According to HISS, bismuth oxide(010) surface [Pbcn, No. 60] (thickness t = 7.8 Å) has an ionization potential (IP) of 5.9 eV.

At the DFT-HSE06 level, InTl4Br5(100) surface [I4/m, No. 87] (thickness t = 5.2 Å) shows an ionization potential (IP) of 5.8 eV.

At the DFT-PBEsol level, an isolated sheet of SiBiTe3 shows an ionization potential (IP) of 5.3 eV.

At the DFT-HSE06 level, the (010) surface of Ge2Si5C [Cm] (9.2 Å film) shows an ionization potential (IP) of 5.0 eV.

According to DFT-r2SCAN, AuFrI2Cl(100) surface [I4/mmm, No. 139] (thickness t = 16.2 Å) has an ionization potential (IP) of 6.1 eV.

According to DFT-r2SCAN, an isolated sheet of Ga3SeS2 [Cm, No. 8] (2-layer-thick film) (remark: doubtful) has an ionization potential (IP) of 5.8 eV.

At the DFT-r2SCAN level, ordered Cs0.5Rb0.5SbS2(100) surface [C2, No. 5] (thickness t = 15.8 Å) shows an ionization potential (IP) of 4.4 eV.

At the DFT-PBEsol level, ScRbGeCl6(11-20) surface [P312, No. 149] (thickness t = 10.0 Å) shows an ionization potential (IP) of 6.6 eV.

At the vdW-DF3-opt2 level, the (11-20) surface of LaYCu2O4 [P-3m1] (9.2 Å film) shows an ionization potential (IP) of 3.9 eV.

At the DFT-HSE06 level, the (110) surface of Pd3Zn2O8 [C2/m] (10.0 Å film) shows an ionization potential (IP) of 7.4 eV.

At the DFT (LDA) level, an isolated sheet of TiZr2Se6 [P-31m, No. 162] (2-layer-thick film) shows an ionization potential (IP) of 5.6 eV.

According to DFT-r2SCAN, ZrMgN2(110) surface [I41/amd, No. 141] (thickness t = 11.0 Å) has an ionization potential (IP) of 4.0 eV.

At the mBEEF level, an isolated sheet of bismuth selenobromide (remark: doubtful) shows an ionization potential (IP) of 7.0 eV.

According to DFT-HSE06, TiCs2F4Cl2(010) surface [C2/m, No. 12] (thickness t = 10.3 Å) has an ionization potential (IP) of 8.1 eV.

According to HSE12, an isolated sheet of ordered Hf0.25Zr0.75S2 [R-3m, No. 166] (2-layer-thick film) has an ionization potential (IP) of 7.3 eV.

According to HSEsol, the (100) surface of Al2TeSe4 [I4/m] (11.2 Å film) has an ionization potential (IP) of 6.4 eV.